Calculated properties

4H-SiC, iron on the carbon site, 4H polytype, C_k site, charge +1, 1 unpaired e⁻, off-site Fe (in effect an interstitial adjacent to a vacancy) | HSE06 (remark: from a small supercell, whose images affect the defect strongly) | on-site force constant of Fe along the softest direction: 9.4 eV/Å² | middle eigenvalue of the on-site force-constant matrix of Fe: 20.1 eV/Å² | largest eigenvalue of the on-site force-constant matrix of Fe: 28.9 eV/Å²